First-principles data

1. cubic CoZrF6, substitutional tantalum on the zirconium site, on 1 of 4 sublattice sites: DFT-PBEsol substitution energy 2.39 eV
2. dhcp Co in #194, (0001) surface, 6.0 Å thick film: EAM (force field) surface energy 2.40 J/m2 [measured: Co (Fm-3m): mean surface energy = 1.95 J/m² (solid-vapour, near melting point)]
3. alpha-CdSO4, (100) surface, 9.9 Å thick film: HSE06@PBE computed band gap 4.61 eV
4. Pt2S3Te in #156: PBE+D3(BJ) lattice constant a 3.704 Å, lattice constant c 9.397 Å
5. Ge3C in #186, (10-10) surface, 12.5 Å thick film: DFT (LDA) work function 4.91 eV
6. HfTaSe4, sheet: DFT-r2SCAN density of states within about 0.4 eV of the Fermi level 0.352 states/eV per atom
7. BiSb5Se2Te7 in #8, 2D form, layer count 1: r2SCAN+D3(BJ) electron effective mass 0.13 m_e
8. Cu2InGaO4 in Pmma: DFT-HSE06 computed widest gap near the Fermi level 1.933 eV, computed gap between filled and empty levels 1.933 eV